MgO, Ti substitutional on Mg adjacent to a N substitutional on O, charge 0, spin 1/2, about C4v symmetry, nucleus: Mg with 5 O at 2.09 to 2.14 Å and 1 N at 2.12 Å, 2.91 Å from the atom with the most spin, mean of 4 alike by HSE -> ²⁵Mg quadrupolar coupling constant CQ -5.62 MHz, asymmetry of the EFG tensor 0.01, Voronoi atomic spin population ρ 0.000 electrons